Calculated properties

surface reaction CH3NCH2* → CH3NCH* + H* on aluminum-terminated D023-ZrAl3(110) / RPBE//rev-vdW-DF2 / activation barrier relative to the adsorbed reactant 0.76 eV / apparent activation energy relative to the gas-phase reactant 0.10 eV